Computed values

Within DFT (r2SCAN), Y₂Mn₃FeGe₄ in C222 (remark: doubtful: it includes the strain energy of another functional's geometry) is found to have a ΔH_mix relative to YMn₂Ge₂ (I4/mmm) and YFe₂Ge₂ (I4/mmm) of -20.94 meV/atom.